Simulation summary

indium zinc oxide (amorphous, 1 In per 2 Zn), Zn atom (bonded to 4 O; 3.78 Å from the defect) at an O vacancy (charge 0; the missing O was bonded to 2 In and 2 Zn; nearest metals In at 1.7 Å, Zn at 2.1 Å, Zn at 2.4 Å, In at 2.6 Å and Zn at 3.2 Å) by LAK on r2SCAN geometries (remark: such values missed their lab check; a learned potential made the glass; it may ionize in a larger cell; the sign means little, as η is near 1) => QCC C_Q for Zn-67 12.0 MHz
amorphous Ga-Zn oxide (Ga:Zn = 1:5), Zn atom (bonded to 4 O; 3.76 Å from the defect) at an O vacancy holding one H (charge +1; as H on metal; the missing O was bonded to 4 Zn; nearest metals Zn at 1.8 Å, Zn at 1.9 Å, Zn at 2.6 Å, Zn at 2.7 Å and Zn at 3.1 Å) by r²SCAN (remark: such values missed their lab check; a learned potential made the glass) => QCC C_Q for Zn-67 -18.1 MHz, ηQ 0.80
gallium zinc oxide (amorphous, 1 Ga per 2 Zn), Zn atom (bonded to 4 O at 1.91 to 2.11 Å), pristine structure from quench run 4 by LAK on r2SCAN geometries (remark: such values missed their lab check; a learned potential made the glass) => QCC C_Q for Zn-67 24.9 MHz
indium zinc oxide (amorphous, 1 In per 3 Zn), Zn atom (bonded to 4 O at 1.89 to 2.00 Å), pristine structure from quench run 7 by r2SCAN with semicore states (remark: such values missed their lab check; a learned potential made the glass) => QCC C_Q for Zn-67 -16.4 MHz
amorphous Ga-Zn oxide (Ga:Zn = 1:1), Zn atom (neighbours O at 1.94, 1.96, 1.96 and 1.96 Å; nearest metal Ga at 3.11 Å; 3.59 Å from the defect) at an O vacancy (charge +2; the missing O was bonded to 2 Ga and 1 Zn; nearest metals Ga at 2.0 Å, Ga at 2.1 Å, Zn at 2.1 Å, Ga at 2.2 Å and Ga at 3.2 Å) by r²SCAN (remark: such values missed their lab check; a learned potential made the glass; includes a lasting rearrangement of the glass) => QCC C_Q for Zn-67 -9.3 MHz, ηQ 0.54
amorphous Ga-Zn oxide (Ga:Zn = 2:1), Zn atom (bonded to 5 O; 2.90 Å from the defect) at an O vacancy holding two H (charge 0; as two H on metals; the missing O was bonded to 2 Ga and 1 Zn; nearest metals Ga at 1.7 Å, Ga at 1.9 Å, Zn at 2.0 Å, Zn at 3.0 Å and Ga at 3.1 Å) by r²SCAN (remark: such values missed their lab check; a learned potential made the glass) => QCC C_Q for Zn-67 -10.4 MHz, ηQ 0.67
amorphous In-Ga-Zn oxide (In:Ga:Zn = 2:1:3), Zn atom (bonded to 3 O; 3.88 Å from the defect) at interstitial H (charge -1; as H on metal; nearest metals Ga at 1.6 Å, Zn at 1.9 Å, Zn at 3.1 Å, In at 3.2 Å and In at 3.3 Å) by HSE06 on r2SCAN geometries (remark: such values missed their lab check; a learned potential made the glass; usually not the lowest form at this charge; includes a lasting rearrangement of the glass) => QCC C_Q for Zn-67 51.4 MHz
indium zinc oxide (amorphous, 1 In per 5 Zn), Zn atom (bonded to 4 O; 3.65 Å from the defect) at an O vacancy holding two H (charge +2; as one H on metal and a hydroxyl; the missing O was bonded to 4 Zn; nearest metals Zn at 1.7 Å, Zn at 2.0 Å, Zn at 2.2 Å, Zn at 2.6 Å and In at 3.1 Å) by LAK on r2SCAN geometries (remark: such values missed their lab check; a learned potential made the glass; includes a lasting rearrangement of the glass) => QCC C_Q for Zn-67 14.4 MHz
a-InGaZnO (In:Ga:Zn = 1:3:6), Zn atom (bonded to 4 O; 2.28 Å from the defect) at interstitial H (charge -1; as a hydroxyl; nearest metals Zn at 2.3 Å, Zn at 2.3 Å, Zn at 2.6 Å, Zn at 2.7 Å and In at 2.8 Å) by HSE06 on r2SCAN geometries (remark: such values missed their lab check; a learned potential made the glass; metals trap two of the electrons, and in HSE06 such forms are almost never as stable as charge +1) => QCC C_Q for Zn-67 24.2 MHz
a-InGaZnO (In:Ga:Zn = 1:3:2), Zn atom (bonded to 4 O; 3.76 Å from the defect) at an O vacancy (charge +2; the missing O was bonded to 2 Ga and 1 Zn; nearest metals Ga at 2.0 Å, Zn at 2.2 Å, Ga at 2.2 Å, Ga at 2.9 Å and Ga at 2.9 Å) by HSE06 on r2SCAN geometries (remark: such values missed their lab check; a learned potential made the glass; the sign means little, as η is near 1) => QCC C_Q for Zn-67 -29.3 MHz
amorphous In-Zn oxide (In:Zn = 2:1), Zn atom (bonded to 4 O; 2.93 Å from the defect) at interstitial H (charge -1; as H on metal; nearest metals Zn at 1.6 Å, Zn at 1.8 Å, Zn at 2.9 Å, In at 2.9 Å and In at 3.1 Å) by LAK on r2SCAN geometries (remark: such values missed their lab check; a learned potential made the glass; usually not the lowest form at this charge) => QCC C_Q for Zn-67 -10.4 MHz
indium zinc oxide (amorphous, 1 In per 1 Zn), Zn atom (bonded to 4 O; 2.49 Å from the defect) at interstitial H (charge +1; as a hydroxyl; nearest metals Zn at 2.5 Å, Zn at 2.5 Å, In at 2.7 Å, In at 3.0 Å and In at 3.0 Å) by HSE06 on r2SCAN geometries (remark: such values missed their lab check; a learned potential made the glass) => QCC C_Q for Zn-67 -16.5 MHz
a-InGaZnO (In:Ga:Zn = 3:1:1), Zn atom (bonded to 5 O at 1.95 to 2.22 Å), pristine structure from quench run 7 by r2SCAN with semicore states (remark: such values missed their lab check; a learned potential made the glass; the sign means little, as η is near 1) => QCC C_Q for Zn-67 17.6 MHz